Simulation summary

compound & space group & case & theory & remark & Griffith work of fracture after relaxation in a 1×1 in-plane cell (both fracture surfaces together) [J m-2] & unrelaxed cleavage energy (total for both faces) [J m-2] & maximum traction under rigid separation (estimated at the r2SCAN peak-traction opening) [GPa] \\
\hline
CuAu & No. 123 & decohesion between adjacent (111) planes, L1_0 structure, cleaved at an interlayer spacing of 2.23 Å, mixed Cu-Au termination on both surfaces & RPBE on rescaled r2SCAN geometries & not checked against measurements & 1.493 & 1.531 & 13.0 \\